First-principles data

HSE06 on r²SCAN geometries gives Si [Fd-3m] (in tension along [100], other stresses relaxed) (remark: on a coarse k-mesh that may miss the band edges) a band gap at the r2SCAN maximum stress of 0.00 eV.

HSE06 on r²SCAN geometries gives an ordered alloy with Y on 1 of 2 Al sites in AlN [P63mc] (wurtzite structure, neutral AlYN2 cell of symmetry P3m1, Y fills whole (0001) planes, in tension along [0001], other stresses relaxed) (remark: on a coarse k-mesh that may miss the band edges) a HOMO–LUMO gap at the maximum r2SCAN stress (zero if the dopant introduces carriers) of 2.27 eV.